Formula	Space group	Case	Functional	Electron effective mass m* [m0]
KLaMg2O4	P4/mmm	under biaxial strain of -3% in the (001) plane	PBEsol	0.36
ordered Sc0.8In0.2N	Immm	[001] axis strained uniaxially by +1.2%	PBEsol	0.30
ScCu2AlO4	P-3m1	-	PBE	0.59
Pb2TiSnO6	Pmm2	-	r2SCAN	0.63
Hf3Zr3N4O6	Cm	[010] axis strained uniaxially by +3%	r2SCAN	1.04
WMo3S6Se2	P-6m2	uniaxial ε_[11-20] = +2.25%, ε⊥ = 0	GFN1-xTB (tight binding)	0.79
Al2CS	R3m	-3.6% biaxial strain in the (0001) plane	r²SCAN+D3(BJ)	0.32
cubic KZnF3	-	-	PBEsol	0.44